a mean-field microkinetic model on rev-vdW-DF2 (worse than guessing on published processes) gives thermal ALD of Rh on Rh(111) from Rh(hfac)(CO)2, then (CH3)2NNH2 (doses: 10 Pa for 2 s then 100 Pa for 10 s, with 5 s purges, hfac: hexafluoroacetylacetonate) (remark: this model missed its lab check; the model has no sink for the precursor's carbon, so any that stays limits growth; self-limited growth) a net Rh growth per cycle (400 °C) of 2.0 atoms/nm².